Na3MnNp2N6 (No. 12) / r2SCAN shifted to the HSE06 gap / zero-frequency electronic refractive index: 2.60 / high-frequency dielectric constant ε∞: 6.78 / refractive index at 589 nm: 2.88 / static electronic birefringence: 0.805 / birefringence (λ = 589 nm): 1.083 / direct absorption onset at α = 1 μm⁻¹: 2.38 eV
PrYCu2O2S2 (P4mm) / r2SCAN shifted to the HSE06 gap / zero-frequency electronic refractive index: 2.49 / high-frequency dielectric constant ε∞: 6.18 / refractive index at 589 nm: 2.63 / static electronic birefringence: 0.113 / birefringence (λ = 589 nm): 0.152 / direct absorption onset at α = 1 μm⁻¹: 2.76 eV
CaAs4 (P41212) / r2SCAN+rVV10 shifted to the HSE06 gap / zero-frequency electronic refractive index: 3.01 / high-frequency dielectric constant ε∞: 9.09 / refractive index at 589 nm: 3.70 / static electronic birefringence: 0.025 / birefringence (λ = 589 nm): 0.029 / direct absorption onset at α = 1 μm⁻¹: 1.87 eV
MgZn6Mn12O24 (No. 1) / r2SCAN+U shifted to the HSE06 gap / zero-frequency electronic refractive index: 2.15 / high-frequency dielectric constant ε∞: 4.62 / refractive index at 589 nm: 2.27 / static electronic birefringence: 0.236 / birefringence (λ = 589 nm): 0.278 / direct absorption onset at α = 1 μm⁻¹: 2.61 eV
InAl4S7 (No. 31) / r2SCAN shifted to the HSE06 gap / zero-frequency electronic refractive index: 2.22 / high-frequency dielectric constant ε∞: 4.94 / refractive index at 589 nm: 2.38 / static electronic birefringence: 0.070 / birefringence (λ = 589 nm): 0.224 / direct absorption onset at α = 1 μm⁻¹: 1.44 eV
ReGaGe (No. 107) / r2SCAN shifted to the HSE06 gap / zero-frequency electronic refractive index: 4.55 / high-frequency dielectric constant ε∞: 20.7 / refractive index at 589 nm: 5.08 / static electronic birefringence: 0.254 / birefringence (λ = 589 nm): 0.981 / direct absorption onset at α = 1 μm⁻¹: 0.92 eV
CsRbGa2As2O7 (No. 44) / r2SCAN shifted to the HSE06 gap / zero-frequency electronic refractive index: 1.71 / high-frequency dielectric constant ε∞: 2.91 / refractive index at 589 nm: 1.73 / static electronic birefringence: 0.039 / birefringence (λ = 589 nm): 0.044 / Abbe number (νd): 35
ErPS (No. 62) / r2SCAN shifted to the HSE06 gap / zero-frequency electronic refractive index: 3.31 / high-frequency dielectric constant ε∞: 11.0 / refractive index at 589 nm: 3.74 / static electronic birefringence: 0.488 / birefringence (λ = 589 nm): 0.860 / direct absorption onset at α = 1 μm⁻¹: 0.70 eV
NbPtGa (No. 216) / r2SCAN shifted to the HSE06 gap / zero-frequency electronic refractive index: 4.55 / high-frequency dielectric constant ε∞: 20.7 / refractive index at 589 nm: 5.65 / direct absorption onset at α = 1 μm⁻¹: 1.07 eV / calculated energy difference ΔE (absorption onset minus band gap): 0.00 eV / direct absorption onset at α = 10 μm⁻¹: 1.55 eV
MgNiCo3O8 (No. 166) / r2SCAN+U shifted to the HSE06 gap / zero-frequency electronic refractive index: 2.56 / high-frequency dielectric constant ε∞: 6.56 / refractive index at 589 nm: 2.90 / static electronic birefringence: 0.358 / birefringence (λ = 589 nm): 0.485 / direct absorption onset at α = 1 μm⁻¹: 2.45 eV
normal spinel magnesium gallate / r2SCAN shifted to the HSE06 gap / zero-frequency electronic refractive index: 1.80 / high-frequency dielectric constant ε∞: 3.25 / refractive index at 589 nm: 1.83 / Abbe number (νd): 53 / direct absorption onset at α = 1 μm⁻¹: 5.58 eV / calculated energy difference ΔE (absorption onset minus band gap): 0.44 eV; vs experimental value: refractive index = 1.869 (spinel, single crystal, at 800 nm, ellipsometry)
calcium borohydride borate (Ca3(BH4)3(BO3)) (No. 36) / r2SCAN shifted to the HSE06 gap / zero-frequency electronic refractive index: 1.66 / high-frequency dielectric constant ε∞: 2.75 / refractive index at 589 nm: 1.68 / static electronic birefringence: 0.016 / birefringence (λ = 589 nm): 0.017 / Abbe number (νd): 52